DFT results

Calculations on a (110) slab of B2 potassium iodide (film thickness 9.2 Å) with PBE0@PBE yield an ionisation energy of 6.1 eV. In experiments on KI (Fm-3m), the ionisation energy is 7.3 eV (photoemission threshold). With PBE+D3(BJ), we obtain for ZrTiS4 (P-3m1) (under +1% of biaxial strain in the (0001) plane) a unit cell dimension a of 3.543 angstrom and a c-axis lattice parameter of 11.15 angstrom. Calculations on P substituting for Se (site 2 of 3) in ZrPt2Se6 (P-3m1) (1 in 24) with rev-vdW-DF2 yield a N(E) within ~0.4 eV of EF of 0.233 states/eV per atom. Calculations on ScInGaAlSe6 (R3, rhombohedral) with PET-OMAD-S (machine-learned potential) yield a B0 of 70 GPa. Calculations on CoNi3Al4 (P4/mmm, tetragonal) (ε_biaxial = +1.5%, strain plane (001)) with GGA-PBE yield a N(E) within ~0.4 eV of EF of 0.558 states/eV per atom. With PBE+D3(BJ), we obtain for a sheet of Si6As5P (remark: doubtful: it includes the strain energy of another functional's geometry) an enthalpy of mixing from the two-dimensional end members SiP and SiAs of the same structure type of 2.963 meV per atom. With GGA-PBEsol, we obtain for a Mg dopant on a Li site in LiBC (lithium borocarbide) (P63/mmc, hexagonal) (1-in-18 replacement) (remark: doubtful: it includes the strain energy of another functional's geometry) an energy of substitution of 1.1 eV. Calculations on RuNiAgAl2 (I4mm, tetragonal) with GGA-PBEsol yield a formation energy of -0.4 eV atom⁻¹. With HSEsol, we obtain for a (100) slab of AlPS4 (aluminium thiophosphate) (I-4, tetragonal) (film thickness 11.1 Å) a theoretical Eg of 3.0 eV. With GGA-PBEsol, we obtain for a (11-20) slab of wurtzite cadmium monosulfide (film thickness 8.4 Å) a theoretical Eg of 2.0 eV. In experiments on bulk CdS (P63mc), the band gap is 2.42 eV (bulk). Calculations on a (100) slab of CoAl (cobalt monoaluminide) (Pmmn, orthorhombic) (film thickness 6.7 Å) with GGA-PBE yield a net spin moment of 0.5 μB/atom. With DFT-LDA, we obtain for a (10-10) film of Na3Bi (trisodium bismuthide) (≈9 Å thick, Na → Li substitution at the outermost Na sites) a conduction band minimum below the vacuum level of 3.1 eV.